Simulation summary

| Formula | System | Theory | Remark | Energy of the transition state less that on the clean surface, both relative to the gas [eV] |
|---|---|---|---|---|
| the reaction Ir(CH2CHCH2)(CO)3* → Ir(CH2CHCH)(CO)3* + H* on Ir(111) precovered with 7.4 O per nm² | 1.61 nm² cell | r2SCAN+rVV10//rev-vdW-DF2 | the same calculation in rev-vdW-DF2 missed its lab check on clean surfaces' barriers; the barrier may be far too high, as the path may not begin at the reactant's lowest pose; the clean surface was searched harder than the layer | 1.95 |
| Co(CO)3(NO)_ad → Co(CO)2(NO)_ad + CO_ad on Cl-precovered CoSi2(111) (Si-term., 8.1 Cl_ad/nm²) | 1.12 nm² surface supercell | RPBE//rev-vdW-DF2 | the surface itself rearranges; the clean surface's value is doubtful | 0.69 |
| reaction Ru(chd)* → Ru(cyclo[CH2CHCHCHCHCH])* + H* on Ru(10-15) precovered with 13.3 O per nm² | 1.35 nm² cell, chd: 1,3-cyclohexadiene | RPBE//rev-vdW-DF2 | the barrier may be too high, as the path starts above the reactants' lowest state; the search may have missed a lower arrangement of the layer; the barrier may be too low, as DFT didn't follow the whole path; it binds differently on the clean surface; the top lies below the separated reactants or products | 2.03 |
| the reaction HCHO* → HCO* + H* on Mo(110) precovered with 1.1 PhMe per nm² | 1.75 nm² cell | RPBE//rev-vdW-DF2 | the clean surface's cell may differ in width | 0.00 |
| the reaction RhCp(CO)2* + O* → RhCp(CO)* + CO2* on Rh(211) precovered with 7.9 O per nm² | 1.78 nm² cell | RPBE//rev-vdW-DF2 | the layer rearranges into a higher form than its reference, and a lower one may exist; the clean surface's value is doubtful; the barrier may be too low, as DFT didn't follow the whole path; the clean surface was searched harder than the layer; the clean surface's cell may differ in width | 3.37 |
| reaction Co(iPr-amd)2* → Co(CH3CH(CH2)NC(CH3)NCH(CH3)CH3)(iPr-amd)* + H* on Co/Si-terminated CoSi(100) precovered with 10.2 H per nm² | 1.56 nm² cell, iPr-amd: N,N'-diisopropylacetamidinate | r2SCAN+rVV10//rev-vdW-DF2 | the same calculation in rev-vdW-DF2 missed its lab check on clean surfaces' barriers; the energy of spin polarization is rev-vdW-DF2's; the clean surface was searched harder than the layer; the slab's lower magnetic state isn't used; may be bound too weakly, as this method favours another spin | 2.39 |
| elementary step SiH3Cl* → SiH2Cl* + H* on the Si termination of Mo3Si(110) at 5.9 nm⁻² I precoverage | 1.35 nm² surface supercell | optB88-vdW//rev-vdW-DF2 | the same calculation in rev-vdW-DF2 missed its lab check on clean surfaces' barriers; the layer rearranges into a higher form than its reference, and a lower one may exist; getting through the layer probably has a higher barrier; it binds differently on the clean surface | 1.90 |
| dissociation of adsorbed WF6 into adsorbed WF5 and F on W-covered, Si-terminated tetragonal WSi2(112) (18.5 W nm⁻²) | 1.24 nm² surface supercell | optB88-vdW//rev-vdW-DF2 | the same calculation in rev-vdW-DF2 missed its lab check on clean surfaces' barriers; the layer is metastable; only an estimate, as no saddle converged; it binds differently on the clean surface; the clean surface's value is doubtful | -3.63 |